First-principles data

At the PET-OMAD-S (machine-learned potential) level, ordered Cd₀.₅Mg₀.₅Se₀.₂₅Te₀.₇₅ (R3m) shows an energy of formation of -0.67 eV/atom. At the PET-MAD-S 1.6 (machine-learned potential) level, ordered Ba₀.₅Ca₀.₅AgAs₀.₇₅P₀.₂₅ (Cm) shows an energy of formation of -0.91 eV/atom. At the LDA level, Hg2Be2SSe3 (P3m1) (remark: doubtful: it includes the strain energy of another functional's geometry) shows an energy of formation of -0.42 eV/atom. According to OFR2, La3AlC (Pm-3m) has an energy of formation of -0.31 eV/atom. At the r²SCAN level, Ir₄PtAl₅ (P4/mmm) shows an energy of formation of -1.02 eV/atom. At the GGA-PBEsol level, LiFeBr₄ (I4̄) shows an energy of formation of -0.93 eV/atom. According to GGA-PBEsol, Be₃ZnS₃Te (R3m) has an energy of formation of -0.78 eV/atom. According to vdW-DF3-opt2, ordered Cd₀.₅Hg₀.₅Se₀.₇₅S₀.₂₅ (C2) has an energy of formation of -0.36 eV/atom. At the OFR2 level, CsRbSeF₆ (P3m1) shows an energy of formation of -2.23 eV/atom. According to rev-vdW-DF2, Hf3Sc5In (Imm2) (remark: doubtful: it includes the strain energy of another functional's geometry) has an energy of formation of -0.07 eV/atom. At the r²SCAN level, W₂CuPt (P4/mmm) shows an energy of formation of 0.12 eV/atom. According to r²SCAN+rVV10, Au4Sn (I4/m) (remark: doubtful: it includes the strain energy of another functional's geometry) has an energy of formation of -0.02 eV/atom. At the GGA-PBEsol level, Cs₃NaSe (Pm3̄m) shows an energy of formation of -0.57 eV/atom. According to SOGGA11, Sc₃AuO₆ (P1̄) (remark: doubtful: it includes the strain energy of another functional's geometry) has an energy of formation of -2.21 eV/atom. At the GGA-PBEsol level, Li₂HgCl₃I (P1) shows an energy of formation of -1.25 eV/atom. At the GGA-PBEsol level, HgZn₂S₂Te (P3m1) shows an energy of formation of -0.44 eV/atom. According to GGA-PBEsol, MgTaRuIr (F4̄3m) has an energy of formation of -0.51 eV/atom. At the HSE level, Al₄GaNAs₄ (I4̄) shows an energy of formation of -0.65 eV/atom. According to LDA, NbMoS₃Se (P3m1) has an energy of formation of -1.08 eV/atom. Measurements on PbWO4 (I41/a) find a formation enthalpy of -1122 kJ/mol (298 K). At the r²SCAN level, PbWO₄ (Cmcm) shows an energy of formation of -2.02 eV/atom. At the HSE level, CaPbC₄N₄S₄ (C2) shows an energy of formation of -0.15 eV/atom. According to GGA-PBEsol, ordered ZrSi₀.₇₅Ge₀.₂₅Te₀.₅Se₀.₅ (Fmm2) has an energy of formation of -1.01 eV/atom. At the BLYP level, Sc3CoIn2 (P4/mmm) shows an energy of formation of -0.40 eV/atom. According to OFR2, WMoSn (I4/mmm) has an energy of formation of 0.03 eV/atom. At the vdW-DF3-opt1 level, CsNaS (P6̄m2) shows an energy of formation of -1.16 eV/atom. According to mBEEF, Pt2ZnAl (P4/mmm) has an energy of formation of -0.91 eV/atom. According to mBEEF, Y₂AgF₈ (C2/m) (remark: doubtful: it includes the strain energy of another functional's geometry) has an energy of formation of -3.54 eV/atom. At the r²SCAN-L level, ordered MoSi₀.₅Ge₀.₅ (Cmmm) shows an energy of formation of 0.18 eV/atom. According to rMS-RPBEl, TiZn₃ (P6₃/mmc) (remark: doubtful: it includes the strain energy of another functional's geometry) has an energy of formation of -0.20 eV/atom. At the r²SCAN level, SrAuO₂ (P4/mmm) shows an energy of formation of -1.62 eV/atom. According to GGA-PBEsol, TiMoN₂ (P312) has an energy of formation of -1.18 eV/atom. At the GGA-PBEsol level, Sr₂AsCl (R3̄m) shows an energy of formation of -1.71 eV/atom.